DFT (r2SCAN) gives a (103)-oriented alpha-MoSi$_2$ surface a γ$_{surf}$ of 2.42 J/m².
the RPA on a reaction (on r2SCAN's orbitals) gives Na$_2$MgSc$_2$Te$_5$ (space group P3m1) (reaction: release_Te) an energy needed to release solid Te (RPA) of 1.97 eV per Te atom.
r2SCAN+rVV10 predicts that SnGe$_2$O$_5$ (space group Cmmm) has an enthalpy of formation of -1.47 eV per atom.
DFT (r2SCAN) gives a (001)-oriented Mn$_{11}$W$_3$N$_{14}$ surface (space group C2) a work function Φ of 3.95 eV.
DFT (r2SCAN) gives TiV$_2$Co$_9$ (space group P$\bar{3}$m1) an enthalpy of formation of -0.08 eV per atom.
DFT (r2SCAN) predicts that BC$_3$N (space group P3m1) has a ρ of 2.51 g/cm³, a cohesive energy E$_c$ of 7.24 eV per atom and a DOS at E$_F$ of 0.04 per eV per atom.
hybrid DFT (HSE06) predicts that Sc2Be3SiC4 (space group P-3m1) has a calculated minimum direct band gap of 0.44 eV.
DFT (r2SCAN) predicts that Ta$_3$BC$_2$ (space group Pmmn) has a G of 213.2 GPa and an E-modulus of 523 GPa.